First-principles data

Rb₂Cu₂SeTe [P-6m2]
functional: AM05
theoretical electronic band gap: 0.0 eV

GaIn4N5 [Imm2]
functional: r²SCAN
cell parameter a: 3.453 Å
b: 17.36 Å
c-axis lattice parameter: 4.898 Å
crystal density: 6.775 g/cc
average nearest-neighbor distance ⟨d_NN⟩: 2.077 Å
average distance from N to its 4 nearest neighbors: 2.123 Å